Computed values

SiH3N(CH3)2* on Si-terminated t-WSi2(112) was studied in detailed balance with unit sticking on rev-vdW-DF2 (remark: this method missed its lab check on binding energies), where its log10 of the desorption rate constant in s⁻¹ (200 °C) equals 5.0, its log10 of the desorption rate constant in s⁻¹ (300 °C) equals 7.2 and its log10 of the desorption rate constant in s⁻¹ (400 °C) equals 8.7.
cyclo[CH(CH3)CH2CH2CH2CH2] adsorbed on Rh(111) was studied in detailed balance with unit sticking on r2SCAN+rVV10//rev-vdW-DF2 (remark: the same calculation in rev-vdW-DF2 missed its lab check on binding energies; the slab's lower magnetic state isn't used), where its log10 of the desorption rate constant in s⁻¹ (200 °C) equals 6.1, its log10 of the desorption rate constant in s⁻¹ (300 °C) equals 7.9 and its log10 of the desorption rate constant in s⁻¹ (400 °C) equals 9.2.
RhF4 adsorbed on Si-terminated MnP-type RhSi(011) (axes b < a < c) was studied in detailed balance with unit sticking on rev-vdW-DF2 (remark: this method missed its lab check on binding energies), where its log10 of the desorption rate constant in s⁻¹ (200 °C) equals -43.8, its log10 of the desorption rate constant in s⁻¹ (300 °C) equals -33.1 and its log10 of the desorption rate constant in s⁻¹ (400 °C) equals -25.6.
Within detailed balance with unit sticking on rev-vdW-DF2, ring fragment cyclo[CH2CH2CH2CH2CHCH] adsorbed on the Si-terminated Mo3Si(110) facet (remark: this method missed its lab check on binding energies) is found to have a log10 of the desorption rate constant in s⁻¹ (200 °C) of 10.2, a log10 of the desorption rate constant in s⁻¹ (300 °C) of 11.2 and a log10 of the desorption rate constant in s⁻¹ (400 °C) of 11.9.
Ir(acac)(CO)2 adsorbed on Ir(211) (acac: acetylacetonate) was studied in detailed balance with unit sticking on rev-vdW-DF2 (remark: this method missed its lab check on binding energies), where its log10 of the desorption rate constant in s⁻¹ (200 °C) equals -28.1, its log10 of the desorption rate constant in s⁻¹ (300 °C) equals -20.1 and its log10 of the desorption rate constant in s⁻¹ (400 °C) equals -14.4.
CH3NCH2/HfN(100) with mixed Hf/N termination was studied in detailed balance with unit sticking on optB88-vdW//rev-vdW-DF2 (remark: the same calculation in rev-vdW-DF2 missed its lab check on binding energies; the program warned about an electronic state), where its log10 of the desorption rate constant in s⁻¹ (200 °C) equals -5.5, its log10 of the desorption rate constant in s⁻¹ (300 °C) equals -1.6 and its log10 of the desorption rate constant in s⁻¹ (400 °C) equals 1.1.
C2H4/RhAl(110) with mixed Al/Rh termination was studied in detailed balance with unit sticking on RPBE//rev-vdW-DF2 (remark: the same calculation in rev-vdW-DF2 missed its lab check on binding energies), where its log10 of the desorption rate constant in s⁻¹ (200 °C) equals 12.0, its log10 of the desorption rate constant in s⁻¹ (300 °C) equals 12.6 and its log10 of the desorption rate constant in s⁻¹ (400 °C) equals 13.1.
Within detailed balance with unit sticking on optB88-vdW//rev-vdW-DF2, cyclo[C(CHCH3)CHCHCHCH] adsorbed on Al/Co-terminated CoAl(110) (remark: the same calculation in rev-vdW-DF2 missed its lab check on binding energies) is found to have a log10 of the desorption rate constant in s⁻¹ (200 °C) of -4.7, a log10 of the desorption rate constant in s⁻¹ (300 °C) of -0.7 and a log10 of the desorption rate constant in s⁻¹ (400 °C) of 2.1.